Simulation summary

Within r²SCAN on HSE06 geometries, zinc on the silicon site in 4H-SiC (4H polytype, charge -1, spin 1/2, on the hexagonal site of Si, about Cs symmetry, nucleus: C with 4 Si at 1.88 to 1.90 Å, 6.32 Å from the atom with the most spin, mean of 2 alike) (remark: in a test radical the isotropic part was over 25% off the all-electron value) is found to have an isotropic ¹³C hyperfine coupling a of 6.26 MHz and an axial ¹³C hyperfine coupling b (A∥ = a + 2b) of 2.94 MHz.